Compound; Symmetry; Case; Method; Remark; Highest stable defect charge state [e]; Lowest stable defect charge state [e]
Ta3N5; Cmcm; interstitial Mg; r²SCAN with HSE06 band edges; "a further charge may be stable; a lower state may be missing"; 2; 0.00